Simulation summary

r²SCAN run on wurtzite GaN [P63mc], Ca on Ga's site next to P on N's site, charge 0, C3v symmetry, atom: the defect's P, with 3 Ga and 1 Ca as neighbours finished: largest principal self-force constant with all other atoms frozen = 20.2 eV/Å², on-site IFC (intermediate axis, other atoms fixed) = 19.9 eV/Å², on-site IFC (softest axis, other atoms fixed) = 11.5 eV/Å²
r²SCAN run on TaN [P-6m2, No. 187], Mn diffusion via vacancies, on N's site, paired with a vacancy of N (remark: not checked against measurements; activation energies built on it missed their lab check) finished: migration energy in the (001) plane = 4.22 eV, E_saddle,max (solute hops) − E_min (solute–vacancy pair) = 2.87 eV
HSE06-D3(BJ)//r2SCAN+rVV10 run on otherwise H-passivated Si(110) surface, reaction Ga(CH3)2* + H* → GaCH3* + CH4(g) (elimination from an adsorbed fragment; the group's CH3 leaves with the other site's H, and its Ga atom bonds to that site) at two bonded surface atoms (Si-Ga(CH3)2 and Si-H), 1.25 nm² cell (remark: not checked against measurements) finished: barrier height ΔE‡ = 2.11 eV, reverse barrier from the adsorbed products = 1.21 eV
r2SCAN+rVV10 run on monolayer α-In2Se3-type AlGaTe3 whose planes run Te, Al, Te, Ga, Te from the bottom, the polar form is the one with its fourfold metal below, in a form with sixfold metals and the middle anion off-centre, on its own relaxed lattice (remark: not checked against measurements; the gap closes away from the polar form, so it's sensitive to the k-mesh; the polar form is unstable) finished: relative energy (polar phase set to zero) = -25.15 meV per 5-atom cell
HSE06 ΔSCF on r2SCAN+rVV10 geometries run on a-InGaZnO4 functionalized with OH at 6.9 groups/nm², Mo atom (in F4Mo; bonded to 4 F, and to 2 O of the surface) of the adsorbed product of the step O-H* + O-MoF5* → (O)2MoF4* + HF (earlier: MoF6 binds at O-H and loses F as HF), coverage 0.86 per nm² (remark: not checked against measurements; one small patch, and a learned potential made the glass; the surface is metastable, as it has a lower form; the product may have lower forms; less sure, as electrons probably drifted into a level that the hole pulls down; less sure for a transition metal in a compound) finished: ΔEB(Mo 3d5/2) relative to Mo bound to 6 F in MoF6(g) = -5.21 eV
optB88-vdW//rev-vdW-DF2 run on reaction TiCl4(g) + 6 SiH2I2(g) → TiSi2(s) + 4 SiClI3(g) + 6 H2(g), per TiCl4 consumed (remark: this method missed its lab check, putting depositions too far uphill) finished: electronic energy change of the reaction, ΔE = 0.23 eV, free energy of reaction, ΔGr, at 200 °C and a partial pressure of 1 bar for each gas = -0.96 eV, free energy of reaction, ΔGr, at 300 °C and a partial pressure of 1 bar for each gas = -1.17 eV, free energy of reaction, ΔGr, at 400 °C and a partial pressure of 1 bar for each gas = -1.40 eV
r2SCAN molecular dynamics run on amorphous SiO2 bearing OH, reconstructed and then loaded with 2.8 HF per square nanometre, recoil ejection of SiF2 from the surface, kick along the outward normal to the group SiF2 as a whole, which has 2 Si-O bonds to the surface and whose Si lies 3.09 Å below the highest atom, 1.45 nm² cell at 0 K, one trajectory after a recoil of 20.83 eV (remark: a learned potential made the glass) finished: increase in potential energy at t = 105.17 fs = 14.37 eV
DD-PBE0 on HSE06 geometries run on wurtzite AlN [P6_3mc, No. 186], N-site O neighboring Al-site Zn, charge +1, spin 1/2, about Cs symmetry, nucleus: Al with 4 N at 1.87 to 1.91 Å, 1.91 Å from the atom with the most spin, mean of 2 alike (remark: the isotropic part lacks core polarization) finished: isotropic component of the aluminum-27 hyperfine interaction = -21.7 MHz, ²⁷Al anisotropic hyperfine constant b (A∥ = a + 2b) = 0.82 MHz
rev-vdW-DF2 run on the reaction Ru(acac)2(CO)2* → Ru(CH3C(O)CHC(CH2)O)(acac)(CO)2* + H* on Ru(10-15) precovered with 1.2 acac per nm², 1.69 nm² cell, acac: acetylacetonate (remark: this method missed its lab check on clean surfaces' barriers) finished: Ea from the adsorbed reactant = 0.18 eV
HSE run on polar orthorhombic HfO2 [Pca2_1, No. 29], Hf-site Ti neighboring a H interstitial, charge -2, spin 1/2, about C1 symmetry, nucleus: Ti with 7 O at 2.08 to 2.47 Å, part of the defect and with the most spin (remark: the electron may be partly the host's own) finished: spin density integrated over the atom's Voronoi cell = 0.920 electrons, s contribution to the site's PAW-sphere spin magnetisation = 0.005 electrons, p contribution to the site's PAW-sphere spin magnetisation = 0.006 electrons, d contribution to the site's PAW-sphere spin magnetisation = 0.886 electrons
r2SCAN+rVV10 run on pristine Mo(110) slab, band of the antisymmetric Mo-O stretch of O bonded to three Mo (the lower in wavenumber of 2 such; one mode per cell) at the reacting site after the step OMe* → O* + CH3* (earlier: OMe is adsorbed alone), 1.1 nm² cell (remark: the product may have lower forms) finished: ⟨d⟩ of the stretching bonds = 2.080 Å, Cartesian spring constant between the bonded atoms along the internuclear axis = 7.5 eV/Å²
r2SCAN ΔSCF on HSE06 geometries run on monoclinic HfO2(001) on amorphous SiO2, Si atom (bonded to 3 O at 1.62 to 1.63 Å and 1 Si at 2.60 Å; 1.3 Å from the defect's centre; 3.5 Å into the amorphous SiO2 from the interface) at an O vacancy (charge 0; 3.4 Å into the amorphous SiO2 from the interface) in a stack (remark: atoms' shifts narrowly missed their lab check; one small model of the interface; the frozen core made Si's shifts 12% too large in test molecules) finished: Si 2p BE shift vs. the same atom without the defect = -0.67 eV
PBE0-D3(BJ)/SMD//B3LYP-D4 run on the aqueous cleavage of the Si-O bond of Si(OSiH3)2(OCH3)-OSiH3 (a cluster model of SiO2) by H3PO4, 3 further explicit waters, etchant at 1 mol/L, associative path (remark: this method missed its lab check) finished: ΔG(separated reactants → product complex) at 25 °C = 22.6 kJ/mol
rev-vdW-DF2 run on CH2OH adsorbed on Al-terminated Ni2Al3(10-11) (remark: this method missed its lab check) finished: formation energy w.r.t. CH4(g) + H2O(g) + H2(g) = 0.17 eV
r2SCAN ΔSCF on HSE06 geometries run on amorphous Al2O3 on β-Ga2O3(-201), Al atom (bonded to 5 O at 1.77 to 1.91 Å; 1.7 Å from the defect's centre; 4.1 Å into the amorphous Al2O3 from the interface) at an O vacancy (charge +2; 2.6 Å into the amorphous Al2O3 from the interface) in a stack (remark: atoms' shifts narrowly missed their lab check; one small model of the interface; the glass has partly ordered; includes a wider rearrangement of the stack; the frozen core made Al's shifts 12% off in test molecules) finished: Al 2p BE shift vs. the same atom without the defect = 1.15 eV
HSE06 on r2SCAN geometries run on amorphous In-Ga-Zn oxide (In:Ga:Zn = 3:1:1), O atom (bonded to 2 In, 1 Ga and 1 Zn; 2.86 Å from the defect) at an O vacancy holding two H (charge 0; as two H on metals; the missing O was bonded to 1 In and 2 Ga; nearest metals Ga at 2.0 Å, Ga at 2.2 Å, In at 2.7 Å, In at 3.4 Å and In at 3.6 Å) (remark: such values missed their lab check; a learned potential made the glass) finished: ¹⁷O QCC (C_Q) = -2.37 MHz
optB86b-vdW on r2SCAN geometries run on VN [P-6m2, No. 187], Au diffusion via vacancies, on N's site, paired with a vacancy of N (remark: not checked against measurements) finished: impurity–vacancy binding energy (positive if attractive) = 1.16 eV
optB88-vdW//rev-vdW-DF2 run on reaction Ir(cod)(Cp)* → Ir(cyclo[CCH2CH2CHCHCH2CH2CH])(Cp)* + H* on Ir(111) precovered with 5.6 CO per nm², 1.61 nm² cell, cod: 1,5-cyclooctadiene (remark: the same calculation in rev-vdW-DF2 missed its lab check on clean surfaces' barriers; any barrier to entering the layer is left out) finished: apparent activation energy relative to the gas-phase reactant = -0.45 eV
r2SCAN+rVV10 on rescaled rev-vdW-DF2 geometries run on Zr-substituted TaSi2(10-12) (Si-terminated, one Si → Zr, site depth 1.9 Å), Zr relaxes off the site (remark: the same calculation in rev-vdW-DF2 missed its lab check on pure metals; a host atom moved far off its site) finished: formation energy of substitutional Zr on the Si site (referenced to the elemental solids) = 1.97 eV, ΔE_seg (this site minus the equivalent site at 4.2 Å depth) = 0.11 eV
r²SCAN run on a-InZnO (In:Zn = 2:1), Zn atom (bonded to 4 O; 3.73 Å from the defect) at an O vacancy holding one H (charge -1; as H on metal; the missing O was bonded to 3 In; nearest metals In at 1.8 Å, In at 2.0 Å, In at 3.0 Å, In at 3.5 Å and Zn at 3.5 Å) (remark: such values missed their lab check; a learned potential made the glass; it may ionize in a larger cell; metals trap two of the electrons, and in HSE06 such forms are almost never as stable as charge +1; includes a lasting rearrangement of the glass; the sign means little, as η is near 1) finished: zinc-67 quadrupolar coupling C_Q = -15.3 MHz, EFG asymmetry parameter η = 0.92
r2SCAN+rVV10 run on Si3N4 (amorphous, surface NH2: 4.3 nm⁻², surface NH: 4.3 nm⁻²), etch step (*N)3Si(NH2) + HF(g) + NH3(g) → (*N)2SiF(NH2) + *NH + NH3(g) (HF breaking the Si-N back bond, with NH3 as the proton's relay), at the Si that starts bonded to N at 1.72, N at 1.75, N at 1.77 and N at 1.77 Å, whose 1.77 Å bond breaks, 1.16 nm² cell (remark: this method missed its lab check on barriers; a higher saddle may lie on the way; its edge-sharing tetrahedra may be unusually reactive; one patch of a glass that a learned potential made; one site of one small amorphous model; the barrier may be largely the molecule's release from another site; the surface is metastable, as it has a lower form) finished: activation energy from the adsorbed state = 2.29 eV
DD-r2SCAN run on ZrHfO4 [Pc, No. 7], Hf-site Mg neighboring Hf-site Ta, an ordered alloy, in its lowest form at each charge (remark: not checked against measurements) finished: (0/−) acceptor level above the valence band = 1.40 eV, rate of change with pressure of ET − EV for the (0/-1) level = 3 meV/GPa, pressure coefficient of EC − ε(0/-1) = 10 meV/GPa
DD-RSH-CAM run on rhombohedral TiBaO3, Ba-site Ni (remark: less sure for a partly filled d or f shell; this method missed its lab check) finished: (2+/+) double donor level above the valence band = 0.53 eV, (2+/+) double donor level below the conduction band = 4.66 eV, (+/0) donor level above the valence band = 1.06 eV, (+/0) donor level below the conduction band = 4.13 eV
PBEsol ΔSCF on r2SCAN+rVV10 geometries run on Ge(100)-(2×1), with one H on each dimer atom, N atom (in C6H18N3Ti; bonded to 2 C and Ti; one of 3 alike) of the adsorbed product of the step Ge-H* + Ti(NMe2)4 → Ge-Ti(NMe2)3* + HNMe2, coverage 0.78 per nm² (remark: its lab check passed, but had no case like this; the product may have lower forms) finished: N 1s BE (vs. E_vac of the adsorbate-free surface, one-point calibration to experiment) = 403.04 eV
RPBE on r2SCAN geometries run on Ta5N6 [P6_3/mcm, No. 193], interstitial Ge diffusion (remark: not checked against measurements; a lower path may be missing; may be a little too low, as the path may rely on the cell's periodic images) finished: migration energy in the (001) plane = 2.96 eV, Em (3D), upper bound = 6.33 eV, dissolution energy of Ge at the rate-limiting saddle point (reference: bulk germanium) = 7.73 eV
rev-vdW-DF2 run on reaction Mo(CH3C(CH2)(CH3)N)((CH3)3CN)* → Mo((CH3)3CN)* + CH3C(CH2)(CH3)N* on Mo/Si-terminated tetragonal MoSi2(110) finished: Mo-N bond length in the transition state (breaking bond) = 2.92 Å, ν‡ (magnitude of the imaginary frequency, fixed slab) = 242 cm^-1, net QTAIM charge on the adsorbate in the transition state = -1.89 e, ZPE difference between transition state and initial state = -0.07 eV
DFT-LDA run on a bilayer of PtSSe (Se-Pt-S from the bottom) on HfS2 sliding from AbC AbC to AbC BcA stacking, sites lettered from the bottom, anions in capitals, strained to a common lattice (remark: not checked against measurements; the LDA lacks long-range dispersion) finished: AbC AbC-stacked interlayer binding energy = 13.16 meV/Å²
HSE06 on r2SCAN geometries run on amorphous In-Ga-Zn oxide (In:Ga:Zn = 1:1:4), O atom (bonded to 2 In and 2 Zn; 3.33 Å from the defect) at an O vacancy holding one H (charge +1; as H on metal; the missing O was bonded to 1 In and 2 Zn; nearest metals Zn at 1.7 Å, Zn at 1.7 Å, Zn at 2.8 Å, In at 3.0 Å and In at 3.3 Å) (remark: such values missed their lab check; a learned potential made the glass; includes a lasting rearrangement of the glass) finished: ¹⁷O QCC (C_Q) = -1.74 MHz
r2SCAN ΔSCF run on amorphous multicomponent oxide with In, Ga and Zn cations in a mole ratio of 2:3:1, nearest metal to an H on metal at an O vacancy holding one H (charge -1; with two electrons trapped on metals) (remark: not checked against measurements; a learned potential made the glass; some sites may ionize in a larger cell; some sites include a lasting rearrangement of the glass; most sites are probably less stable than at charge +1) finished: 1σ of the Zn 2p CLS (N = 4 sites with Zn as that atom) = 0.39 eV
r²SCAN run on hydrogen diffusion along the Σ5 (310)[001] symmetric tilt grain boundary in fcc aluminum (remark: this method missed its lab check) finished: segregation energy referenced to the solute's lowest-energy site in bulk Al (negative values favor segregation) = -0.36 eV
HSE06 on r2SCAN+rVV10 geometries run on polar orthorhombic (Pca21) Hf0.5Zr0.5O2 with Lu on 6.25% of the cation sites and compensating vacancies on 1.56% of the O sites, (001) film at -2% biaxial strain, one quasi-random Hf15Zr15Lu2O63 cell, uniform polarization reversal with the polar and spacer layers swapping roles finished: computed electronic band gap (at the transition state) = 5.22 eV
r2SCAN+rVV10 run on orthorhombic Sb2S3, Sb-site Ir, on the 4c site with 5 S neighbours at a mean 2.70 Å (remark: this charge state isn't settled) finished: shortest Ir–S bond length, q = -4 = 2.35 Å, Ir displacement from the ideal lattice site, charge state -4 = 0.42 Å